Simulation summary

## (0001)-oriented wurtzite Zn0.67Mg0.33O between short-circuited tantalum-terminated TaN(111) electrodes, 8 cation planes thick, ordered alloy with zigzag chains of the rarer cation, rock-salt TaN strained to fit the film, single domain, planes counted from the interface that the polarization points away from
r2SCAN+rVV10 results
remark: not checked against measurements; an interface reacted
mean cation Bader charge in cation plane 7: 1.01 e
mean cation Bader charge in cation plane 8: 0.73 e

## a shorted capacitor of wurtzite Al0.67Sc0.33N (0001) between Pt(111) electrodes, 8 cation planes thick, ordered alloy with zigzag chains of the rarer cation, fcc Pt strained to fit the film, abrupt single-domain model, with 1/3 N removed and 1/3 O added for each outermost cation at its top interface, polarized away from the top interface, planes counted from the interface that the polarization points away from
r2SCAN+rVV10 results
remark: not checked against measurements
mean cation Bader charge in cation plane 7: 2.23 e
mean cation Bader charge in cation plane 8: 2.19 e

## short-circuited V/BaTiO3/V heterostructure (tetragonal P4mm film, all layers (001)-oriented), 16 cation planes thick, ending in TiO2 below and BaO above, bcc V strained to fit the film, abrupt single-domain model, polarized away from the top interface, planes counted from the interface that the polarization points away from
r2SCAN+rVV10 results
remark: not checked against measurements; the electrode is strained by up to 5.9%
mean cation Bader charge in cation plane 7: 1.56 e
mean cation Bader charge in cation plane 8: 2.28 e
mean cation Bader charge in cation plane 9: 1.56 e
mean cation Bader charge in cation plane 10: 2.28 e
mean cation Bader charge in cation plane 11: 1.56 e
mean cation Bader charge in cation plane 12: 2.28 e

## ferroelectric Pca2_1 Hf0.5Zr0.5O2(001) film sandwiched between W(110) electrodes under short-circuit conditions, 8 cation planes thick, ordered alloy, bcc W strained to fit the film, abrupt single-domain model, polarization counted from cubic fluorite, with Y in place of all the outermost cations and 1/2 O removed for each outermost cation at its top interface, polarized toward the top interface, planes counted from the interface that the polarization points away from
r2SCAN+rVV10 results
remark: not checked against measurements
mean cation Bader charge in cation plane 7: 2.65 e
mean cation Bader charge in cation plane 8: 2.02 e

## ferroelectric Pca2_1 Hf0.5Zr0.5O2(001) film sandwiched between Ir(110) electrodes under short-circuit conditions, 8 cation planes thick, ordered alloy, fcc Ir strained to fit the film, abrupt single-domain model, polarization counted from cubic fluorite, polarized from bottom to top, with one O moved from the film's outermost layer into the electrode at the bottom interface, one per 79 Å², neutral cell, planes counted from the interface that the polarization points away from
r2SCAN+rVV10 results
remark: not checked against measurements
mean cation Bader charge in cation plane 7: 2.67 e
mean cation Bader charge in cation plane 8: 2.44 e

## short-circuited Pd/BaTiO3/Pd heterostructure (tetragonal P4mm film, all layers (001)-oriented), 16 cation planes thick, ending in TiO2 below and BaO above, fcc Pd strained to fit the film, abrupt single-domain model, polarized toward the top interface, reached by spontaneous reversal from the opposite polarity, planes counted from the interface that the polarization points away from
r2SCAN+rVV10 results
remark: not checked against measurements
mean cation Bader charge in cation plane 7: 2.28 e
mean cation Bader charge in cation plane 8: 1.56 e
mean cation Bader charge in cation plane 9: 2.29 e
mean cation Bader charge in cation plane 10: 1.56 e
mean cation Bader charge in cation plane 11: 2.29 e
mean cation Bader charge in cation plane 12: 1.56 e

## polar Pca2_1 Hf0.5Zr0.5O2(001) slab between the Ti faces of two TiN(111) electrodes shorted together, 8 cation planes thick, ordered alloy, rock-salt TiN strained to fit the film, abrupt single-domain model, polarization counted from cubic fluorite, with 1/2 N added for each outermost cation at its top interface, polarized toward the top interface, planes counted from the interface that the polarization points away from
r2SCAN+rVV10 results
remark: not checked against measurements
mean cation Bader charge in cation plane 7: 2.61 e
mean cation Bader charge in cation plane 8: 2.27 e

## a shorted capacitor of tetragonal (P4mm) BaTiO3 (001) between O-ended RuO2(110) electrodes, 11 cation planes thick, ending in TiO2, rutile RuO2 strained to fit the film, abrupt single-domain model, planes counted from the interface that the polarization points away from
r2SCAN+rVV10 results
remark: not checked against measurements
mean cation Bader charge in cation plane 7: 2.28 e
mean cation Bader charge in cation plane 8: 1.56 e
mean cation Bader charge in cation plane 9: 2.28 e
mean cation Bader charge in cation plane 10: 1.57 e
mean cation Bader charge in cation plane 11: 2.22 e

## short-circuited Pt/PbTiO3/Pt heterostructure (tetragonal P4mm film, all layers (001)-oriented), 17 cation planes thick, ending in TiO2, at -1% biaxial strain, fcc Pt strained to fit the film, abrupt single-domain model, planes counted from the interface that the polarization points away from
r2SCAN+rVV10 results
remark: not checked against measurements
mean cation Bader charge in cation plane 7: 2.28 e
mean cation Bader charge in cation plane 8: 1.43 e
mean cation Bader charge in cation plane 9: 2.28 e
mean cation Bader charge in cation plane 10: 1.43 e
mean cation Bader charge in cation plane 11: 2.28 e
mean cation Bader charge in cation plane 12: 1.43 e

## FE KNbO3 (tetragonal, P4mm, (001) orientation) contacted on both sides by VN(001) electrodes shorted together, 17 cation planes thick, ending in KO, rock-salt VN strained to fit the film, abrupt single-domain model, polarity named as it started, planes counted from the interface that the polarization points away from
r2SCAN+rVV10 results
remark: not checked against measurements; the film lost most of its polarization as it relaxed
mean cation Bader charge in cation plane 7: 0.83 e
mean cation Bader charge in cation plane 8: 2.80 e
mean cation Bader charge in cation plane 9: 0.83 e
mean cation Bader charge in cation plane 10: 2.79 e
mean cation Bader charge in cation plane 11: 0.83 e
mean cation Bader charge in cation plane 12: 2.80 e

## polar Pca2_1 Hf0.5Zr0.5O2(001) slab between two NbN(110) electrodes held at the same potential, 8 cation planes thick, ordered alloy, rock-salt NbN strained to fit the film, abrupt single-domain model, polarization counted from cubic fluorite, planes counted from the interface that the polarization points away from
r2SCAN+rVV10 results
remark: not checked against measurements
mean cation Bader charge in cation plane 7: 2.65 e
mean cation Bader charge in cation plane 8: 2.48 e

## (0001)-oriented wurtzite Al0.75Sc0.25N between short-circuited carbon-terminated TaC(111) electrodes, abrupt-interface single-domain slab with 8 cation planes, minority cations forming ordered zigzag chains, film lattice imposed in plane on NaCl-structure TaC, polarization directed toward higher plane numbers
r2SCAN+rVV10 results
remark: not checked against measurements
mean cation Bader charge in cation plane 7: 2.26 e
mean cation Bader charge in cation plane 8: 2.24 e

## a shorted capacitor of polar (Pca21) Hf0.5Zr0.5O2 (001) between O-ended RuO2(100) electrodes, 8 cation planes thick, ordered alloy, rutile RuO2 strained to fit the film, abrupt single-domain model, polarization counted from cubic fluorite, polarized from bottom to top, with one O vacancy in the outermost layer at the bottom interface, one per 79 Å², neutral cell, planes counted from the interface that the polarization points away from
r2SCAN+rVV10 results
remark: not checked against measurements; the film became distorted at an interface
mean cation Bader charge in cation plane 7: 2.66 e
mean cation Bader charge in cation plane 8: 2.62 e

## short-circuited Rh/BaTiO3/Rh heterostructure (tetragonal P4mm film, all layers (001)-oriented), 16 cation planes thick, ending in TiO2 below and BaO above, fcc Rh strained to fit the film, abrupt single-domain model, polarized toward the top interface, planes counted from the interface that the polarization points away from
r2SCAN+rVV10 results
remark: not checked against measurements
mean cation Bader charge in cation plane 7: 2.28 e
mean cation Bader charge in cation plane 8: 1.56 e
mean cation Bader charge in cation plane 9: 2.28 e
mean cation Bader charge in cation plane 10: 1.56 e
mean cation Bader charge in cation plane 11: 2.28 e
mean cation Bader charge in cation plane 12: 1.56 e

## tetragonal (P4mm) KNbO3(001) sandwiched between SrO-terminated SrIrO3(001) electrodes under short-circuit conditions, 17 cation planes thick, ending in NbO2, cubic perovskite SrIrO3 strained to fit the film, abrupt single-domain model, planes counted from the interface that the polarization points away from
r2SCAN+rVV10 results
remark: not checked against measurements
mean cation Bader charge in cation plane 7: 2.86 e
mean cation Bader charge in cation plane 8: 0.83 e
mean cation Bader charge in cation plane 9: 2.86 e
mean cation Bader charge in cation plane 10: 0.83 e
mean cation Bader charge in cation plane 11: 2.86 e
mean cation Bader charge in cation plane 12: 0.83 e

## (0001)-oriented wurtzite GaN between short-circuited tantalum-terminated TaN(111) electrodes, 8 cation planes thick, rock-salt TaN strained to fit the film, single domain, planes counted from the interface that the polarization points away from
r2SCAN+rVV10 results
remark: not checked against measurements; an interface reacted
mean cation Bader charge in cation plane 7: 1.35 e
mean cation Bader charge in cation plane 8: 0.25 e